Computed values

the gas-phase dissociation GaFBr⁺ → GaF⁺ + Br / ωB97M-V//ωB97X-D3(BJ) (remark: not checked against measurements) / 0 K dissociation energy: 3.39 eV